m-ZrO₂ / r²SCAN+rVV10 / formation energy -3.8 eV per atom [experimental value: formation enthalpy = -1100.6 kJ/mol, or -3.8023 eV/atom (baddeleyite)]
CuTeSe (P3m1) / vdW-DF3-opt2 / formation energy 0.0 eV per atom
A-type Nd₂O₃ / r²SCAN / formation energy -3.6 eV per atom [experimental value: formation enthalpy = -435.1 kcal/mol]
CaB₂O₄ (Pbcn) / HSE06 / formation energy -2.8 eV per atom [experimental value: formation enthalpy = -2031 kJ/mol, or -3.007 eV/atom (orthorhombic)]
LiTiOF (Pc) / r²SCAN / formation energy -2.6 eV per atom
Pb₂SnO₆ (Pnnm) / HSE06 / formation energy -1.0 eV per atom
Cd4Te3Se (Pmm2) / r²SCAN+rVV10 / formation energy -0.6 eV per atom
Li₂ZrWN₄ (Pc) / r²SCAN / formation energy -1.1 eV per atom
Mn₃Al₂Si₄ (I4/mmm) / r²SCAN / formation energy -0.3 eV per atom
GaAlF₆ (R32) / r²SCAN / formation energy -3.4 eV per atom
CaY₇Bi₂Se₆ (Fm3̄m) / r²SCAN+rVV10 / formation energy -1.8 eV per atom
Cs2RbBiTe3 (P213) / r²SCAN+rVV10 / formation energy -1.0 eV per atom
MgTi₂WN₄ (P6₃/mmc) / PBEsol / formation energy -1.2 eV per atom
ZrMoGe (I4/mmm) / PBEsol / formation energy -0.6 eV per atom
Ni2MnF6 (P42/mnm) / r²SCAN+U / formation energy -2.5 eV per atom
BiScO₄ (I4̄m2) / HSE06 / formation energy -1.9 eV per atom
Ag₂SiS₃ (Cmc2₁) / r²SCAN / formation energy -0.5 eV per atom
RuPt₅ (P4/mmm) / r²SCAN / formation energy 0.0 eV per atom
Cd₂Al₂Te₅ (P3̄m1) / r²SCAN+D4 / formation energy -0.5 eV per atom
Cs12BaSn5I12 (P3m1) / r²SCAN / formation energy -1.5 eV per atom
Ag₃CdIn₄ (P1) / r²SCAN+rVV10 / formation energy 0.0 eV per atom
RuGaAl (I4mm) / r²SCAN / formation energy -0.6 eV per atom
La₉Cu₄Pd₅O₁₈ (P4/mmm) / r²SCAN / formation energy -2.2 eV per atom
K₂Ti₄O₉ (P2₁/m) / r²SCAN+U / formation energy -3.1 eV per atom
Ca₂NbMoO₆ (P2₁/c) / r²SCAN+U / formation energy -3.0 eV per atom
GaSiCN (P3m1), non-spin-polarized / r²SCAN / formation energy -0.5 eV per atom
AcScO₃ (R3̄c) / r²SCANh / formation energy -3.8 eV per atom
SrThV2O8 (Pc) / r²SCAN / formation energy -3.2 eV per atom
LuGaO₃ (R3̄c) / r²SCAN / formation energy -2.8 eV per atom
ThZnSiO (P4/nmm) / HSE06 / formation energy -1.7 eV per atom
Hf₄TeO₁₁ (P1̄) / HSE06 / formation energy -2.9 eV per atom
Al₂SnTe (I4̄2d) / r²SCAN / formation energy -0.2 eV per atom